Calculations on In<sub>Sn</sub> in Rh-Sn compound Rh<sub>2</sub>Sn [Pnma, #62] (25% In-doped) with r2SCAN yield an average DOS within approximately ±0.4 eV of the Fermi level of 0.682 states/eV per atom.
Calculations on the (110) surface of BeZnO2 [I-42d] (7.6 Å film) with PBE yield an E<sub>vac</sub> − E<sub>CBM</sub> of 3.64 eV.
Calculations on the Ni-Cu-Al compound Ni<sub>2</sub>Cu<sub>3</sub>Al<sub>5</sub> [Cm, #8] with PBEsol yield a shortest interatomic contact of 2.385 Å.
Calculations on the (010) surface of TaNb [Cmme] (4.7 Å film) with AM05 yield an average DOS within approximately ±0.2 eV of the Fermi level of 1.358 states/eV per atom.
Calculations on an isolated sheet of alpha-TeI (1-layer) with PBE+D3(BJ) yield an E<sub>vac</sub> − E<sub>VBM</sub> of 5.39 eV.
Calculations on chalcopyrite CuInSe<sub>2</sub> with revPBE+D3 (remark: doubtful: it includes the strain energy of another functional's geometry) yield a formation energy of -0.49 eV/atom. Experiment gives CuInSe2 (I-42d) a formation enthalpy of -200 kJ/mol.
With r2SCAN, we obtain for the (10-11) facet of Ru-Ir compound RuIr [P-3m1, #164] (d<sub>slab</sub> = 9.1 Å) (remark: doubtful: it includes the strain energy of another functional's geometry) a specific surface energy of 3.49 J m⁻².
Calculations on Bi<sub>Se</sub> (site 1 of 2) in Cd<sub>3</sub>S<sub>2</sub>Se [Cm, #8] (25% Bi-doped) with HSE06 (remark: doubtful: a missing or small moment may come from starting with too little spin, or none) yield a theoretical maximum bandgap in the neighbourhood of the Fermi energy of 0.498 eV, a theoretical HOMO-LUMO gap of 0.000 eV, a net spin magnetisation per cell of 0.000 μ_B and a largest single-site spin moment (m<sub>max</sub>) of 0.000 μ_B.
Calculations on the Mg-Ag-In compound Mg<sub>6</sub>AgIn [P4/mmm, #123] with PBE yield a theoretical density of 3.537 g/cm3, a mean distance to the closest neighbouring atom of 3.074 Å and an average distance between Ag and its 12 nearest neighbours of 3.084 Å.
Calculations on tin silicide (SnSi) [Pmma, #51] with PBE yield a formation energy of 0.16 eV/atom.
Calculations on PVO<sub>4</sub> (100) [I-4, #82] (d<sub>slab</sub> = 5.2 Å) with PET-OMat-S (machine-learned potential) yield a specific surface energy of 0.31 J m⁻².
With r2SCAN+D3(BJ), we obtain for an isolated sheet of Sn2TeSSe2 [P2/m, No. 10] (1-layer) (remark: doubtful) a vacuum work function of 5.10 eV.